First-principles data

1T-LiTiS2, face: (0 0 1) by PET-OMat, on slabs that it relaxed and DFT didn't -> mean surface energy of the equilibrium shape, from slabs that a learned potential alone relaxed 0.47 J/m², share of the equilibrium shape on its main form of face, from slabs that a learned potential alone relaxed 45 %, flatness of the equilibrium shape, from slabs that a learned potential alone relaxed 1.05, elongation of the equilibrium shape, from slabs that a learned potential alone relaxed 1, sphericity of the equilibrium shape, from slabs that a learned potential alone relaxed 0.90, share of the equilibrium shape on {001}, from slabs that a learned potential alone relaxed 0.0 %
B19 MgCd(1 0 0) surface by learned potential, on a structure that it relaxed and DFT didn't -> adsorption energy of Cl by a learned potential, on a structure that it relaxed and DFT didn't -1.73 eV
Cs2ZnO2 (Ibam) by DFT-r2SCAN -> net magnetic moment 0.00 μB/atom
Ca3CoScO6 (R-3c, #167) by r2SCAN+U -> formation energy -3.00 eV/atom
PaUAs4 (P2_1/m, #11) by DFT-r2SCAN (remark: the magnetic order is undecided) -> largest atomic moment 2.33 μB, magnetisation 0.00 T, size of the spin polarisation at Fermi level 0.0 %, lead of parallel spins over the best other order -3 meV per magnetic atom
CsLuCdTe3 (Cmcm, #63) by r2SCAN+rVV10 -> net magnetic moment 0.00 μB/atom
HfO2: monoclinic HfO2 with 2 Ti and 2 H added, and 2 Hf removed, structure 920ceb by PBEsol -> energy from the start -0.13 eV
Nb7B4C4 (Immm, #71), H interstitial by DFT-r2SCAN -> binding energy of one added H atom -0.95 eV, volume that one added H atom takes up 2.2 Å³, change of the cell's net moment with one H atom added 0.00 μB
SrPt2Ge2(1 0 1) surface (I4/mmm, #139) by DFT-PBE (remark: perhaps lowered by a distortion) -> surface energy 0.70 J/m2
Zr2Ga6H (Amm2, #38) by DFT-r2SCAN -> formation energy -0.40 eV/atom
KCl3 (Pa-3, #205) by DFT-r2SCAN -> electronic permittivity by r2SCAN 2.96
kuksite (Pb3Zn3TeO6(PO4)2) by DFT-r2SCAN -> density 6.44 g/cm³, energy above competing phases -24 meV/atom, cohesive energy 4.51 eV/atom; vs experimental value: density = 6.469 g/cm³ (trigonal, X-ray density, X-ray diffraction)